DFT results

gas-phase insertion pathway from WBr₅ + SiF₂ to W(SiBrF₂)Br₄ by ωB97X-D3(BJ) (remark: an atom bridges the metal and another atom in the product) → d(W–Br) of the broken bond in the product 2.90 Å, Mayer bond order (MBO) of the cleaved W–Br bond in the product 0.34, product W-Si bond length (bond formed by the reaction) 2.47 Å, BO_Mayer(W–Si) of the new bond in the product 0.91, product Si-Br bond length (bond formed by the reaction) 2.24 Å, BO_Mayer(Si–Br) of the new bond in the product 1.02